Computed values

At the r²SCAN+rVV10 level, a short-circuited VN(001)/BaTiO3(001)/VN(001) heterostructure with BaTiO3 in the tetragonal P4mm phase (16 cation planes thick, ending in TiO2 below and BaO above, rock-salt VN strained to fit the film, abrupt single-domain model, polarized away from the top interface, at the interface that the polarization points toward) (remark: not checked against measurements) shows a number of contacts per unit area between film O and electrode V atoms of 12.7 per nm², a shortest distance from a film oxygen atom to an electrode vanadium atom of 1.96 angstrom, an average O–V contact length (O in the film, V in the electrode) of 2.00 angstrom, a number of contacts per unit area between film Ti and electrode N atoms of 6.4 per nm², a shortest distance from a film titanium atom to an electrode nitrogen atom of 2.11 angstrom and an average Ti–N contact length (Ti in the film, N in the electrode) of 2.11 angstrom.